Calculated properties

Crystal  Symmetry  System  Method  Result
Ca2CuO2Cl2  I4/mmm  (100) surface, 3.8 Å film  DFT (PBEsol)  surface energy γ 0.65 J m⁻²
AgBiIP  R3m  -  DFT (PBEsol)  C44 9.30 GPa; Poisson's ratio νH in the Hill approximation 0.394; longitudinal wave velocity of the polycrystalline aggregate 3.044 km s⁻¹; aggregate shear-wave velocity VS 1.271 km s⁻¹; θD from the mean sound velocity 145.0 K
AsCoPd  Pnma  (010) face, 3.7 Å film  PET-OMat-S (machine-learned potential)  surface energy γ 1.26 J m⁻²
C3Si3N8  Pm  -  DFT (PBEsol)  calculated VBM–CBM gap 2.09 eV